Calculated properties

clean (001) face of TiSi$_2$ in the C54 structure, surface Ti atom (bonded to H and 8 Si, and to C of the adsorbate; level with the adsorbate-free surface's top heavy atom) beside intact adsorbed AlEt3, at a coverage of 0.64/nm² by PBEsol ΔSCF on r2SCAN+rVV10 geometries (remark: its lab check passed, but had no case like this; the thin slab distorts; the surface is metastable, as it has a lower form; its calibration, in a metal, may not carry over) => Ti 2p3/2 binding energy (referenced to the Fermi level, calibrated to one measured line) 453.86 eV
TiN(001)/m-HfO$_2$(010)/TiN(001) (+3.7 O/nm²), Ti atom (bonded to 2 O at 1.88 to 2.03 Å and 5 N at 2.11 to 2.56 Å; bonded to the added O; 0.4 Å outside the electrode's outer plane) at interstitial O (1.7 Å into the monoclinic HfO2(010) from the electrode's outer plane) in a stack by PBEsol ΔSCF on r2SCAN geometries (remark: atoms' shifts narrowly missed their lab check; one small model of the interface; includes a wider rearrangement of the stack) => Ti 2p3/2 binding energy relative to the Fermi level, calibrated to one measured line 456.61 eV, Ti 2p core-level shift (CLS) referenced to the mean binding energy within the electrode in the absence of the defect 1.18 eV, initial-state term of the Ti 2p XPS chemical shift, measured from the mean peak position within the electrode of the model without the defect 1.21 eV, screening term of ΔBE(Ti 2p) vs. avg. BE inside the electrode without the defect -0.03 eV